DFT-r2SCAN gives an O atom (bonded to 2 In and 1 Ga; 3.74 Å from the defect) at interstitial H (charge -1; as a hydroxyl; nearest metals Ga at 2.5 Å, In at 2.6 Å, Zn at 2.8 Å, In at 3.0 Å and In at 3.1 Å) in low-density a-InGaZnO₄ (ρ = 5.24 g/cm³) (remark: not checked against measurements; a learned potential made the glass; metals trap two of the electrons, and in HSE06 such forms are almost never as stable as charge +1; without the cell's charged background, about 0.2 eV higher per unit of positive charge; with the core hole its sign may differ) an initial-state O 1s core-level binding energy shift relative to the O average in the defect-free film of -0.23 eV and an initial-state O 1s core-level binding energy shift relative to the same atom in the defect-free structure of 0.09 eV.